Computed values

compound & system & theory & remark & result \\
\hline
bare amorphous HfO$_{2}$ surface & (1-ethyl-1,4-cyclohexadiene)(ethylbenzene)ruthenium adsorbed, 1.19 nm² cell & transition-state theory on optB88-vdW//r²SCAN+rVV10 & not checked against measurements; one patch of a glass that a learned potential made & Arrhenius activation energy of molecular desorption (250 °C) 1.61 eV; log10 of the rate constant of molecular desorption in s⁻¹ (150 °C) -0.7; log10 of the rate constant of molecular desorption in s⁻¹ (250 °C) 3.0; log10 of the rate constant of molecular desorption in s⁻¹ (350 °C) 5.5; log10 of the rate constant of molecular desorption in s⁻¹ (450 °C) 7.3 \\
pristine W(110) & Hf(NO3)4 adsorbed on a full inhibitor layer of butanethiol (bound by BuSH → C4H9S* + ½ H2; 6.1 per nm²), less one molecule per cell,, 1.48 nm² cell & transition-state theory on r²SCAN+rVV10 & not checked against measurements; the adsorbed precursor is ionized, so this holds only at about one per cell; the reference layer relaxed to a lower form; with estimated vibrations & Arrhenius activation energy of molecular desorption (250 °C) 0.99 eV; log10 of the prefactor of molecular desorption in s⁻¹ (250 °C) 17.7; log10 of the rate constant of molecular desorption in s⁻¹ (150 °C) 5.8; log10 of the rate constant of molecular desorption in s⁻¹ (250 °C) 8.1; log10 of the rate constant of molecular desorption in s⁻¹ (350 °C) 9.6 \\
O-Ru(EtCp)*-modified a-SiO$_{2}$ (4.1 OH per square nanometre), the chemisorbed product of O-H* + Ru(EtCp)(NC4H4) → O-Ru(EtCp)* + pyrrole & H2 adsorbed, 1.45 nm² cell & transition-state theory on rev-vdW-DF2//r²SCAN+rVV10 & not checked against measurements; one patch of a glass that a learned potential made; the precursor's own reaction is doubtful; the slab has a lower form & Arrhenius activation energy of molecular desorption (250 °C) 0.27 eV; log10 of the rate constant of molecular desorption in s⁻¹ (150 °C) 12.0; log10 of the rate constant of molecular desorption in s⁻¹ (250 °C) 12.6; log10 of the rate constant of molecular desorption in s⁻¹ (350 °C) 13.0 \\